a-Si3N4 surface bearing 4.3 NH2 groups and 4.3 NH groups per nm², reaction N-H* + Hf(NEtMe)4 → N-Hf(NEtMe)3* + HNEtMe (Hf(NEtMe)4 = tetrakis(ethylmethylamido)hafnium) at a full inhibitor layer of acetylacetone (enol) (bound by Hacac + NH2* → C5H7O2* + NH3; 3.4 per nm²), lateral cell area: 1.16 nm²; optB88-vdW//r2SCAN+rVV10 (remark: not checked against measurements; from a constrained structure, not a true saddle; its edge-sharing tetrahedra may be unusually reactive; one patch of a glass that a learned potential made; the slab has a lower form); transition-state energy (relative to the separated reactants): 6.71 eV; activation barrier (from the adsorbed state): 7.82 eV; shift of the transition-state energy by the inhibitor (inhibited less uninhibited surface, each at its best site): 7.66 eV
a-SiO2 with a surface OH coverage of 4.1 per nm², reaction Ru(tmm)(CO)3 → Ru(tmm)(CO)2* + CO (Ru(tmm)(CO)3 = tricarbonyl(trimethylenemethane)ruthenium) at a full inhibitor layer of (3-aminopropyl)triethoxysilane (bound by APTES + H* → SiC7H18NO2* + C2H6O; 1.4 per nm²), less one molecule per cell,, lateral cell area: 1.45 nm²; r2SCAN+rVV10 (remark: not checked against measurements; one patch of a glass that a learned potential made; the slab has a lower form); transition-state energy (relative to the separated reactants): 1.03 eV; activation barrier (from the adsorbed state): 1.81 eV; shift of the transition-state energy by the inhibitor (inhibited less uninhibited surface, each at its best site): -0.01 eV; reaction energy (from the separated reactants to the adsorbed products): 0.70 eV; reaction energy (from the separated reactants to the separated products): 1.08 eV
pristine W(110), reaction [C2H5S]* + HfCl4 → Cl* + [C2H5S]HfCl3 at a full inhibitor layer of ethanethiol (bound by EtSH → C2H5S* + ½ H2; 6.1 per nm²), lateral cell area: 1.48 nm²; optB88-vdW//r2SCAN+rVV10 (remark: not checked against measurements; from a constrained structure, not a true saddle; the top may be a constrained point on the way into the layer); transition-state energy (relative to the separated reactants): 1.74 eV
amorphous HfO2 with 6.7 OH per nm², reaction O-H* + HfCp(NMe2)3 → O-Hf(C5H5)(NMe2)2* + HNMe2 (HfCp(NMe2)3 = (cyclopentadienyl)tris(dimethylamido)hafnium) at a full inhibitor layer of benzenethiol (bound by PhSH + OH* → C6H5S* + H2O; 4.2 per nm²), 1.19 nm² cell; optB88-vdW//r2SCAN+rVV10 (remark: not checked against measurements; a higher saddle may lie on the way; a surface atom is drawn up, over an unknown barrier; an unconfirmed saddle; one patch of a glass that a learned potential made); transition-state energy (relative to the separated reactants): 2.20 eV; activation barrier (from the adsorbed state): 3.26 eV; shift of the transition-state energy by the inhibitor (inhibited less uninhibited surface, each at its best site): 3.94 eV
amorphous Al2O3 with 7.2 OH per nm², reaction O-H* + WCl5 → O-WCl4* + HCl at a full inhibitor layer of acetic acid (bound by AcOH + OH* → C2H3O2* + H2O; 5.4 per nm²), 1.11 nm² cell; HSE06-D3(BJ)//r2SCAN+rVV10 (remark: not checked against measurements; a surface atom is drawn up, over an unknown barrier; an unconfirmed saddle; one patch of a glass that a learned potential made; other bonds change too; the reference layer relaxed to a lower form; the slab has a lower form); transition-state energy (relative to the separated reactants): 1.48 eV; activation barrier (from the adsorbed state): 2.92 eV; shift of the transition-state energy by the inhibitor (inhibited less uninhibited surface, each at its best site): 3.02 eV
pristine Ru(0001), reaction AlH3(NMe3) → AlH2(NMe3)* + H* (AlH3(NMe3) = trihydrido(trimethylamine)aluminium) at a full inhibitor layer of aniline (bound by aniline → C6H6N* + ½ H2; 1.9 per nm²), lateral cell area: 1.57 nm²; optB88-vdW//r2SCAN+rVV10 (remark: not checked against measurements); transition-state energy (relative to the separated reactants): -2.90 eV; activation barrier (from the adsorbed state): 0.20 eV; shift of the transition-state energy by the inhibitor (inhibited less uninhibited surface, each at its best site): 0.87 eV
organosilica glass (SiCOH) with Si:CH3 = 3:1 (model composition Si30C10O55H30), reaction Si-CH3 + NH3 → Si-NH2 + CH4 of one molecule with one Si-CH3 bond, a single typical 1.83 Å bond between the attacked Si (bound to 3 O, 1 C) and the leaving C (bound to 3 H, 1 Si, angles to the bond 110°, 111°, 111°); PBE0-D3(BJ) on r2SCAN+rVV10 geometries (remark: barely checked against measurements; the glass is a bond-switching model; probably about 0.2 eV too low, to judge by coupled cluster on molecules); transition-state energy (relative to the free gas and the empty glass): 2.15 eV; activation barrier (from the molecule's lowest state beside the bond): 2.54 eV
clean TiN(100) surface, reaction MoO2Cl2 → MoO2Cl* + Cl* at a full inhibitor layer of 1-hexyne (bound by BuCCH → C6H9* + ½ H2; 5.6 per nm²), lateral cell area: 1.78 nm²; r2SCAN+rVV10 (remark: not checked against measurements; from a constrained structure, not a true saddle; the top may be a constrained point on the way into the layer); transition-state energy (relative to the separated reactants): -0.05 eV; shift of the transition-state energy by the inhibitor (inhibited less uninhibited surface, each at its best site): 3.91 eV